Relaxed structures from a DFT study of interstitial H near the interface of amorphous SiO2 on β-Ga2O3(-201)

They can include metastable forms and reference structures, such as a clean host or a free molecule. Learned potentials proposed many of the starting structures, and made any amorphous part.

A periodic cell (Ga60HO156Si33, charge -1), relaxed in r2SCAN:
250
Lattice="10.5862 0 0 0.3246 10.5813 0 0 0 27.0751" pbc="T T T"
Ga 8.04 0.616 0.403
Ga 4.059 6.697 0.37
Ga 10.433 2.938 0.791
O 9.803 1.142 0.905
O 5.784 7.176 0.915
O 8.031 9.417 0.878
O 1.587 3.055 1.078
O 3.59 5.093 1.053
O 2.055 0.299 1.199
O 8.757 6.637 1.159
O 10.749 8.875 1.233
O 0.471 5.95 1.307
Ga 6.356 8.841 1.271
O 6.935 1.626 1.429
O 2.969 7.936 1.35
O 4.135 2.423 1.47
O 6.353 4.47 1.509
O 5.095 10.095 1.503
O 9.114 3.837 1.662
Ga 1.38 7.368 2.221
Ga 9 8.398 2.228
Ga 0.145 0.049 2.296
Ga 5.291 1.194 2.328
Ga 7.462 3.208 2.318
Ga 4.601 4.131 2.338
Ga 6.641 6.128 2.302
Ga 2.466 2.142 2.424
Ga 3.453 9.572 2.369
Ga 9.659 5.44 2.589
O 7.171 8.016 2.984
O 0.776 1.519 3.331
O 1.681 9.306 3.295
O 9.496 10.003 3.257
O 3.478 0.746 3.426
O 10.088 7.253 3.402
O 5.785 2.859 3.473
O 7.963 5.333 3.51
O 5.15 5.698 3.469
O 3.071 3.57 3.583
O 2.258 6.443 3.63
O 6.319 0.099 3.651
O 8.508 2.25 3.699
O 0.153 4.366 3.742
O 4.464 8.54 3.662
Ga 8.011 0.558 4.155
Ga 10.21 2.671 4.201
Ga 1.871 4.747 4.229
Ga 3.968 6.859 4.188
Ga 6.135 9.028 4.227
Ga 1.542 9.411 5.166
Ga 3.399 0.947 5.263
Ga 5.584 3.07 5.271
Ga 7.767 5.214 5.325
Ga 9.957 7.297 5.262
O 1.048 7.758 5.833
O 3.2 9.853 5.841
O 5.073 1.402 5.891
O 7.269 3.542 5.9
O 9.465 5.642 5.919
O 0.055 0.013 6.008
O 7.878 0.687 6.05
O 8.741 8.478 5.997
O 2.253 2.126 6.103
O 10.088 2.801 6.082
O 4.445 4.238 6.116
O 1.683 4.907 6.1
O 6.586 6.4 6.065
O 3.818 7.011 6.058
O 6.002 9.146 6.066
Ga 9.394 10.015 7.011
Ga 6.09 0.344 7.105
Ga 0.697 1.536 7.07
Ga 8.3 2.44 7.07
Ga 2.892 3.658 7.118
Ga 10.512 4.532 7.107
Ga 5.042 5.789 7.087
Ga 2.083 6.658 7.064
Ga 7.199 7.914 7.091
Ga 4.222 8.796 7.08
O 9.497 1.202 8.08
O 3.273 5.415 8.12
O 0.545 6.072 8.138
O 5.423 7.544 8.082
O 2.686 8.19 8.105
O 7.606 9.658 8.073
O 4.855 10.336 8.12
O 6.777 1.854 8.187
O 1.101 3.309 8.165
O 8.952 3.929 8.191
O 1.69 0.486 8.34
O 6.084 4.723 8.346
O 8.236 6.816 8.318
O 10.403 8.948 8.259
O 3.911 2.61 8.399
Ga 9.938 7.268 8.819
Ga 1.513 9.379 8.846
Ga 7.772 5.137 8.906
Ga 3.378 0.931 8.963
Ga 5.598 3.055 8.963
Ga 9.338 1.346 9.913
Ga 5.253 7.679 9.934
Ga 7.414 9.824 9.932
Ga 0.947 3.427 10.03
Ga 3.12 5.53 9.964
O 6.971 8.102 10.417
O 9.133 10.261 10.415
O 4.805 5.984 10.488
O 0.395 1.779 10.595
O 2.621 3.889 10.626
O 9.819 7.312 10.684
O 4.178 8.921 10.69
O 1.314 9.426 10.691
O 5.972 0.365 10.828
O 3.145 1.143 10.787
O 5.603 3.239 10.834
O 7.652 5.201 10.793
O 2.027 6.772 10.776
O 10.354 4.578 10.939
O 8.309 2.294 11.266
Ga 7.971 7.042 11.599
Ga 10.215 9.174 11.592
Ga 0.488 6.185 11.692
Ga 2.689 8.37 11.747
Ga 5.735 4.932 11.797
Ga 1.485 0.696 11.891
Ga 6.417 1.843 11.978
Ga 3.547 2.798 11.999
Ga 8.768 4.141 11.991
Ga 4.66 10.45 11.952
O 8.65 8.647 12.466
O 10.382 0.159 12.65
O 6.371 6.472 12.647
O 2.934 10.004 12.695
O 4.757 1.587 12.793
O 4.202 4.415 12.849
O 0.703 7.865 12.835
Ga 9.128 1.41 12.905
O 1.931 2.303 12.928
O 8.976 5.958 12.947
O 1.415 5.163 13.024
O 3.65 7.295 13.028
O 6.985 3.691 13.183
O 5.693 9.38 13.195
O 7.485 0.754 13.355
O 9.688 3.102 13.356
Ga 7.475 9.521 13.528
Ga 3.095 5.684 13.579
Ga 0.849 3.536 13.736
Ga 5.388 7.639 13.733
Si 8.414 6.589 14.418
Si 0.563 7.89 14.467
O 7.383 7.861 14.533
Si 6.998 3.881 14.835
O 9.776 7.242 15.047
O 0.878 9.386 14.96
O 1.661 6.863 15.074
O 7.81 5.266 15.171
O 4.85 7.245 15.431
O 7.667 2.571 15.545
O 5.513 3.999 15.514
O 0.765 4.183 15.456
O 9.272 0.407 15.648
O 3.154 5.176 15.69
Si 1.512 5.499 15.965
Si 0.505 10.452 16.107
O 1.172 1.154 16.292
Si 8.124 1.293 16.416
O 3.269 2.801 16.433
Si 4.2 4.118 16.43
Si 4.884 8.037 16.793
O 6.875 0.383 16.925
O 3.928 9.373 16.869
O 6.41 8.499 17.17
Si 2.142 2.019 17.29
O 0.932 5.939 17.385
O 0.541 9.576 17.457
O 8.933 1.759 17.729
O 4.52 4.586 17.959
O 4.3 7.15 18.04
Si 6.774 9.815 18.026
O 3.038 1.07 18.218
O 1.318 2.975 18.314
O 8.176 4.19 18.27
Si 3.832 10.127 18.313
Si 0.204 6.286 18.792
O 9.171 6.475 18.793
Si 8.505 2.75 18.91
Si 4.904 5.907 18.865
O 6.508 6.119 18.903
O 5.384 10.152 18.851
Si 1.022 9.225 18.963
O 8.019 9.55 19.036
Si 7.949 5.492 19.212
O 2.609 9.466 19.172
O 0.809 7.67 19.312
O 7.124 2.244 19.598
Si 0.683 3.451 19.74
O 0.578 5.064 19.767
O 9.782 2.819 19.898
O 10.571 10.106 19.86
Si 9.02 9.809 20.296
O 4.326 5.889 20.377
O 7.978 5.016 20.76
O 1.535 3.046 21.025
O 8.115 0.468 21.133
Si 6.974 1.597 21.087
O 5.496 0.967 21.262
O 9.108 8.558 21.32
O 3.328 10.316 21.723
Si 4.425 5.593 21.996
O 7.382 2.755 22.135
Si 7.357 4.38 22.133
Si 4.177 0.81 22.195
O 5.781 4.736 22.212
O 3.565 2.278 22.354
Si 2.364 3.335 22.387
O 3.065 4.789 22.382
O 0.881 8.804 22.547
Si 9.817 8.654 22.79
Si 2.163 9.801 22.811
O 4.538 6.876 22.979
O 1.165 0.607 23.252
O 8.286 4.913 23.338
O 9.235 9.994 23.507
O 9.321 7.343 23.592
O 4.701 0.38 23.655
O 1.385 3.115 23.683
O 3.071 9.216 24.004
Si 8.294 6.259 24.283
O 6.742 6.656 24.311
Si 0.85 1.73 24.351
Si 5.211 7.126 24.482
O 9.841 1.657 24.616
Si 4.409 9.881 24.673
O 5.462 8.701 24.842
Si 8.966 0.28 24.877
O 4.271 6.534 25.628
O 7.667 0.743 25.681
O 1.511 1.363 25.789
H 9.842 4.229 25.756
O 8.741 5.953 25.777
O 9.992 9.804 25.9
O 3.717 0.01 26.076
O 10.775 7.269 26.261
O 1.841 9.327 26.303
O 10.383 4.426 26.532
Si 2.21 0.163 26.646
Si 0.38 8.795 26.658
Ga 3.137 3.675 26.766
Si 9.888 6.093 27.023

A periodic cell (Ga60HO156Si33, charge -1), relaxed in r2SCAN:
250
Lattice="10.5862 0 0 0.3246 10.5813 0 0 0 27.0751" pbc="T T T"
Ga 10.103 2.696 0.307
Ga 4.097 6.844 0.339
Ga 8.028 0.602 0.383
Ga 1.758 4.75 0.744
O 3.516 5.184 0.89
O 5.829 7.19 0.913
O 8.066 9.387 0.888
O 9.701 1.009 1.149
O 1.315 3.06 1.122
O 8.965 6.621 1.061
O 2.127 0.381 1.2
Ga 6.388 8.857 1.325
O 10.779 8.907 1.318
O 6.924 1.659 1.386
O 3.049 8.009 1.43
O 4.109 2.417 1.458
O 6.314 4.503 1.469
O 5.148 10.13 1.515
O 9.161 3.876 1.584
O 0.814 6.026 1.649
Ga 7.515 3.249 2.22
Ga 4.577 4.099 2.233
Ga 5.308 1.25 2.327
Ga 2.433 2.133 2.341
Ga 9.032 8.457 2.294
Ga 0.097 0.082 2.444
Ga 6.593 6.123 2.352
Ga 1.463 7.568 2.444
Ga 3.526 9.652 2.404
Ga 9.714 5.433 2.508
O 7.192 8.025 2.991
O 3.5 0.775 3.44
O 0.837 1.52 3.417
O 5.781 2.897 3.448
O 2.988 3.686 3.408
O 5.089 5.701 3.412
O 10.067 7.286 3.421
O 1.711 9.341 3.359
O 9.502 9.976 3.423
O 7.976 5.379 3.465
O 6.35 0.135 3.646
O 8.518 2.301 3.678
O 4.524 8.578 3.694
O 0.141 4.429 3.789
O 2.313 6.549 3.8
Ga 8.018 0.627 4.182
Ga 10.229 2.717 4.163
Ga 1.866 4.822 4.251
Ga 4.04 6.903 4.255
Ga 6.188 9.076 4.259
Ga 5.599 3.096 5.248
Ga 1.553 9.435 5.248
Ga 3.412 0.967 5.273
Ga 7.784 5.239 5.29
Ga 9.943 7.329 5.277
O 5.089 1.432 5.89
O 7.277 3.576 5.888
O 9.458 5.675 5.935
O 1.03 7.786 5.88
O 3.222 9.874 5.867
O 0.062 0.042 6.043
O 6.591 6.426 6.041
O 8.738 8.508 6.026
O 7.882 0.729 6.07
O 2.272 2.157 6.101
O 10.093 2.827 6.074
O 4.448 4.267 6.09
O 1.694 4.93 6.12
O 3.855 7.049 6.11
O 6.023 9.181 6.091
Ga 9.393 10.047 7.037
Ga 6.101 0.379 7.121
Ga 0.703 1.576 7.072
Ga 8.31 2.473 7.066
Ga 2.908 3.68 7.119
Ga 10.516 4.552 7.103
Ga 5.062 5.804 7.094
Ga 2.091 6.679 7.088
Ga 7.207 7.933 7.104
Ga 4.243 8.82 7.114
O 9.502 1.23 8.09
O 3.288 5.43 8.127
O 5.452 7.565 8.101
O 2.694 8.216 8.122
O 7.617 9.69 8.092
O 4.869 10.366 8.136
O 6.789 1.887 8.193
O 1.108 3.325 8.165
O 8.962 3.95 8.193
O 0.551 6.085 8.151
O 1.698 0.513 8.342
O 6.095 4.742 8.342
O 8.241 6.836 8.328
O 10.406 8.973 8.279
O 3.921 2.635 8.4
Ga 9.946 7.287 8.823
Ga 7.782 5.155 8.906
Ga 1.518 9.409 8.855
Ga 3.383 0.958 8.969
Ga 5.606 3.077 8.969
Ga 9.341 1.363 9.918
Ga 7.421 9.843 9.947
Ga 0.952 3.437 10.029
Ga 3.13 5.54 9.97
Ga 5.269 7.69 9.952
O 6.984 8.12 10.435
O 9.139 10.279 10.435
O 4.816 5.994 10.491
O 0.399 1.792 10.603
O 2.625 3.9 10.628
O 9.824 7.322 10.688
O 4.188 8.934 10.694
O 1.321 9.443 10.7
O 5.973 0.382 10.834
O 3.15 1.159 10.792
O 5.603 3.251 10.836
O 7.658 5.21 10.791
O 2.034 6.785 10.77
O 10.359 4.588 10.936
O 8.31 2.307 11.266
Ga 7.986 7.05 11.603
Ga 10.223 9.185 11.601
Ga 0.498 6.192 11.684
Ga 2.697 8.383 11.745
Ga 5.741 4.939 11.801
Ga 1.491 0.705 11.896
Ga 6.419 1.858 11.986
Ga 3.55 2.809 12.002
Ga 8.774 4.148 11.985
Ga 4.667 10.464 11.958
O 8.665 8.65 12.482
O 6.38 6.48 12.645
O 10.39 0.169 12.659
O 2.942 10.014 12.699
O 4.759 1.599 12.801
O 4.206 4.427 12.849
O 0.704 7.862 12.83
Ga 9.129 1.415 12.902
O 1.937 2.311 12.931
O 1.418 5.168 13.018
O 8.973 5.955 12.951
O 3.652 7.301 13.017
O 6.975 3.692 13.176
O 5.7 9.388 13.199
O 7.486 0.758 13.349
O 9.684 3.108 13.352
Ga 7.483 9.524 13.535
Ga 3.097 5.693 13.579
Ga 0.846 3.541 13.724
Ga 5.39 7.645 13.719
Si 8.408 6.582 14.42
Si 0.558 7.879 14.46
O 7.386 7.861 14.539
Si 6.985 3.872 14.828
O 0.876 9.374 14.947
O 9.777 7.224 15.049
O 1.664 6.859 15.066
O 7.795 5.258 15.169
O 0.747 4.179 15.445
O 4.844 7.229 15.407
O 7.648 2.552 15.524
O 5.498 3.978 15.508
O 9.245 0.379 15.604
O 3.142 5.157 15.665
Si 1.503 5.49 15.948
Si 0.478 10.441 16.082
O 1.137 1.147 16.267
Si 8.101 1.263 16.378
O 3.239 2.781 16.42
Si 4.176 4.093 16.409
Si 4.862 8.028 16.764
O 3.911 9.37 16.829
O 6.858 0.352 16.899
O 6.386 8.478 17.167
Si 2.103 2.006 17.274
O 0.931 5.928 17.37
O 0.498 9.571 17.436
O 8.921 1.722 17.686
O 4.477 4.566 17.939
O 4.247 7.139 17.993
Si 6.75 9.799 18.016
O 2.986 1.047 18.205
O 8.05 4.117 18.202
O 1.272 2.959 18.294
Si 3.799 10.108 18.28
O 9.122 6.399 18.71
Si 4.854 5.902 18.82
O 6.458 6.115 18.845
Si 10.745 6.261 18.754
O 5.351 10.144 18.819
Si 8.439 2.697 18.86
Si 0.987 9.204 18.933
O 7.987 9.542 19.045
Si 7.881 5.44 19.127
O 2.58 9.422 19.127
O 0.728 7.656 19.283
O 7.088 2.116 19.548
Si 0.612 3.437 19.708
O 0.532 5.051 19.741
O 9.706 2.82 19.849
O 10.555 10.09 19.846
O 4.271 5.898 20.328
Si 9.014 9.776 20.295
O 7.9 4.948 20.669
O 1.417 3.024 21.016
Si 6.943 1.499 21.053
O 8.129 0.423 21.167
O 5.5 0.807 21.25
O 9.114 8.519 21.309
O 3.342 10.201 21.698
Si 4.37 5.577 21.936
Si 7.274 4.311 22.033
Si 4.139 0.763 22.13
O 3.553 2.251 22.103
O 7.277 2.695 22.071
O 5.716 4.71 22.143
Si 2.347 3.29 22.308
O 3.024 4.756 22.319
O 0.885 8.743 22.548
Si 9.826 8.567 22.782
Si 2.168 9.745 22.802
O 4.481 6.854 22.927
O 1.219 0.585 23.185
O 8.221 4.823 23.221
O 9.335 7.201 23.502
O 9.228 9.827 23.606
O 4.562 0.495 23.662
O 1.48 3.066 23.675
O 3.052 9.195 24.033
Si 8.245 6.159 24.133
O 6.719 6.632 24.202
Si 0.867 1.69 24.304
O 9.843 1.6 24.39
Si 5.207 7.167 24.387
O 5.517 8.751 24.637
Si 4.406 9.895 24.639
Si 8.972 0.295 24.847
O 7.649 0.706 25.645
O 8.663 5.798 25.639
O 4.292 6.664 25.601
O 1.603 1.321 25.715
O 10.122 10.085 26.005
O 4.109 10.513 26.099
H 10.548 4.169 26.192
O 10.549 7.543 26.171
O 0.379 5.103 26.439
O 1.891 9.317 26.405
Si 2.279 0.172 26.654
Si 9.745 6.264 26.729
Si 0.376 8.963 26.749

A periodic cell (Ga60HO156Si33, charge +1), relaxed in HSE06:
250
Lattice="10.5862 0 0 0.3246 10.5813 0 0 0 27.0751" pbc="T T T"
Ga 4.094 7.054 0.196
Ga 7.978 0.591 0.376
O 3.41 5.23 0.404
Ga 1.616 4.794 0.59
Ga 10.233 2.867 0.657
O 9.762 1.101 0.859
O 5.79 7.191 0.916
O 8.038 9.4 0.92
O 1.427 3.047 1.028
O 8.937 6.527 1.066
O 2.083 0.338 1.204
O 10.756 8.879 1.282
O 6.927 1.643 1.428
O 3.026 8.002 1.383
Ga 6.376 8.845 1.373
O 4.141 2.439 1.529
O 6.242 4.451 1.529
O 5.122 10.111 1.534
O 9.06 3.861 1.581
O 0.85 5.984 1.686
Ga 0.139 0.082 2.296
Ga 7.46 3.222 2.326
Ga 6.56 6.107 2.339
Ga 9.024 8.473 2.3
Ga 5.313 1.188 2.357
Ga 2.459 2.118 2.369
Ga 1.447 7.568 2.445
Ga 3.513 9.633 2.447
Ga 4.651 3.994 2.525
Ga 9.671 5.468 2.547
O 7.188 7.989 2.986
O 0.782 1.565 3.262
O 1.71 9.329 3.333
O 9.525 10.055 3.279
O 2.934 3.724 3.366
O 5.041 5.7 3.394
O 10.039 7.283 3.415
O 3.483 0.772 3.46
O 7.932 5.31 3.456
O 6.377 0.076 3.633
O 5.799 2.842 3.56
O 8.54 2.261 3.656
O 10.713 4.377 3.713
O 4.545 8.537 3.666
O 2.315 6.546 3.771
Ga 8.034 0.597 4.202
Ga 10.228 2.687 4.22
Ga 1.813 4.849 4.255
Ga 4.02 6.899 4.295
Ga 6.191 9.039 4.293
Ga 3.412 0.927 5.322
Ga 7.775 5.222 5.314
Ga 9.933 7.318 5.304
Ga 1.543 9.416 5.255
Ga 5.63 3.036 5.394
O 1.035 7.755 5.837
O 3.23 9.82 5.831
O 5.103 1.356 5.891
O 7.322 3.539 5.882
O 9.473 5.636 5.873
O 0.054 0.037 6.013
O 6.575 6.404 6.026
O 8.72 8.505 5.991
O 7.897 0.706 6.063
O 2.263 2.137 6.083
O 10.108 2.803 6.078
O 4.443 4.237 6.096
O 1.682 4.91 6.104
O 3.844 7.016 6.121
O 6.014 9.144 6.101
Ga 0.704 1.555 7.099
Ga 8.316 2.447 7.11
Ga 2.89 3.661 7.142
Ga 10.506 4.54 7.124
Ga 5.049 5.783 7.126
Ga 2.078 6.66 7.107
Ga 7.197 7.909 7.12
Ga 4.229 8.793 7.146
Ga 9.389 10.031 7.05
Ga 6.094 0.338 7.17
O 9.502 1.213 8.1
O 3.27 5.404 8.129
O 0.526 6.083 8.116
O 5.441 7.535 8.103
O 2.669 8.202 8.1
O 7.615 9.665 8.092
O 4.844 10.344 8.127
O 6.766 1.878 8.161
O 1.106 3.31 8.162
O 8.956 3.949 8.17
O 10.415 8.937 8.237
O 1.709 0.473 8.316
O 6.108 4.703 8.316
O 8.256 6.798 8.281
O 3.929 2.596 8.377
Ga 9.936 7.274 8.844
Ga 7.777 5.141 8.923
Ga 1.506 9.387 8.872
Ga 3.374 0.938 8.992
Ga 5.597 3.059 8.99
Ga 9.358 1.321 9.955
Ga 3.131 5.51 9.995
Ga 5.272 7.652 9.976
Ga 7.435 9.799 9.975
Ga 0.956 3.414 10.05
O 6.999 8.067 10.393
O 9.163 10.223 10.393
O 4.829 5.945 10.465
O 0.428 1.754 10.574
O 2.638 3.859 10.611
O 9.821 7.292 10.688
O 4.185 8.902 10.683
O 1.313 9.4 10.697
O 5.981 0.355 10.818
O 3.146 1.132 10.797
O 5.634 3.229 10.832
O 7.67 5.189 10.787
O 2.027 6.756 10.764
O 10.362 4.563 10.935
O 8.323 2.272 11.271
Ga 7.973 7.026 11.62
Ga 10.222 9.159 11.62
Ga 0.497 6.171 11.697
Ga 2.697 8.357 11.745
Ga 5.736 4.908 11.821
Ga 1.487 0.693 11.922
Ga 6.422 1.825 11.981
Ga 3.535 2.79 12.034
Ga 8.772 4.126 11.991
Ga 4.661 10.441 11.96
O 8.634 8.645 12.451
O 10.373 0.165 12.633
O 6.361 6.471 12.623
O 2.936 9.991 12.685
O 4.758 1.576 12.78
O 4.188 4.412 12.834
O 0.682 7.852 12.834
Ga 9.118 1.4 12.948
O 1.919 2.301 12.934
O 1.419 5.147 13.017
O 8.959 5.939 12.951
O 3.649 7.267 12.997
O 6.969 3.682 13.166
O 5.697 9.362 13.172
O 7.476 0.732 13.34
O 9.685 3.093 13.348
Ga 7.47 9.502 13.541
Ga 3.089 5.677 13.604
Ga 0.836 3.536 13.747
Ga 5.376 7.632 13.718
Si 8.398 6.564 14.423
O 7.377 7.842 14.522
Si 0.538 7.881 14.467
Si 6.965 3.861 14.823
O 0.833 9.382 14.945
O 9.762 7.213 15.044
O 1.65 6.862 15.057
O 7.771 5.247 15.159
O 4.815 7.256 15.401
O 7.63 2.544 15.51
O 5.471 3.959 15.48
O 0.731 4.192 15.451
O 9.233 0.402 15.622
O 3.128 5.153 15.632
Si 1.49 5.5 15.947
Si 0.46 10.446 16.097
O 1.117 1.149 16.301
Si 8.074 1.271 16.392
O 3.196 2.799 16.43
Si 4.158 4.087 16.392
Si 4.835 8.046 16.762
O 3.887 9.384 16.84
O 6.828 0.359 16.891
O 6.357 8.496 17.155
Si 2.086 2.01 17.304
O 0.937 5.945 17.368
O 0.485 9.558 17.432
O 8.862 1.735 17.71
O 4.478 4.578 17.904
O 4.223 7.147 17.983
Si 6.72 9.81 18.008
O 2.994 1.062 18.214
O 8.035 4.149 18.181
O 1.266 2.946 18.348
Si 3.784 10.12 18.29
Si 10.735 6.282 18.741
O 9.115 6.426 18.681
Si 4.848 5.908 18.785
O 6.444 6.145 18.809
O 5.334 10.148 18.832
Si 8.398 2.738 18.863
Si 0.972 9.213 18.931
O 7.961 9.559 19.029
Si 7.868 5.478 19.09
O 2.558 9.449 19.14
O 0.719 7.668 19.287
O 7.039 2.2 19.573
Si 0.572 3.463 19.727
O 0.507 5.073 19.729
O 9.665 2.854 19.85
O 10.532 10.105 19.828
O 4.269 5.863 20.295
Si 8.986 9.82 20.262
O 7.87 4.998 20.636
O 8.115 0.478 21.122
Si 6.94 1.565 21.067
O 1.317 3.102 21.091
O 5.509 0.864 21.335
O 9.078 8.58 21.306
O 3.328 10.295 21.711
Si 4.37 5.6 21.899
O 3.522 2.339 22.036
Si 7.279 4.372 22.008
Si 4.114 0.863 22.141
O 7.304 2.757 22.089
O 5.718 4.754 22.171
Si 2.321 3.362 22.314
O 3.016 4.819 22.35
O 0.888 8.805 22.496
Si 9.835 8.672 22.737
O 4.485 6.922 22.838
Si 2.152 9.805 22.774
O 1.154 0.613 23.221
O 8.252 4.934 23.164
O 9.369 7.345 23.546
O 9.301 10.003 23.514
O 4.416 0.661 23.723
O 1.525 3.089 23.733
O 3.019 9.243 24.016
Si 8.265 6.267 24.07
O 6.748 6.757 24.109
Si 5.244 7.288 24.243
Si 0.944 1.709 24.361
O 5.531 8.874 24.464
Si 4.368 9.955 24.598
O 9.959 1.605 24.758
Si 9.014 0.256 24.891
O 4.363 6.8 25.505
O 8.608 5.88 25.59
O 7.696 0.746 25.658
O 1.711 1.357 25.763
O 9.927 9.723 25.938
O 4.092 10.389 26.138
O 10.762 7.225 26.317
O 1.801 9.319 26.355
Si 2.263 0.118 26.655
O 10.594 4.645 26.673
Si 9.69 6.06 26.742
Si 0.347 8.771 26.704
H 3.901 4.66 26.87
